Computed values

F solute at the (112̄2)[11̄00] symmetrical tilt grain boundary in hcp Ru, solute concentration at the boundary of 1 atom/0.95 nm² by PBEsol (remark: the same calculation in r2SCAN missed its lab check) → segregation energy from a substitutional site in bulk Ru (negative if bound) (most stable site) -0.99 eV